formula & space group & case & method & remark & average DOS within approximately ±0.2 eV of the Fermi level [states/eV per atom] \\
\hline
Al2 Sr1 Zn2 & - & thin film exposing the (100) face, roughly 8 angstroms thick, using the ordered phase's crystallographic axes, outermost aluminum atoms replaced by silicon & OFR2 & doubtful & 0.336 \\
Al5 Cu1(101) slab & P4/mmm, #123 & 10.9 Å thick & vdW-DF3-opt2 & doubtful & 0.366 \\